Computed values

Formula  Space group  Case  Method  Result
Mg2AgInSe4  I-42m  at 2 GPa  r²SCAN+D4  mean high-frequency relative permittivity 5.603; directionally averaged long-wavelength refractive index 2.367
monoclinic Na4H4TeSSe2  No. 8  -  r²SCAN+D3(BJ)-ATM+SOC  hole effective mass mh* harmonically averaged over directions 0.760 m_e